Calculated properties

According to HISS, oxygen vacancy with incorporated hydrogen near the interface between amorphous ZrO2 and the amorphous Al2O3 beneath it (1.9 angstroms inside the Al2O3 (amorphous) from interface 1) (remark: one site in one model; one charge is only metastable; the passivant doesn't stay bonded at the defect; includes a wider rearrangement of the stack; the same calculation in HSE06 missed its lab check) has a transition level above valence band of amorphous ZrO2 (+3/+2) of 6.14 eV.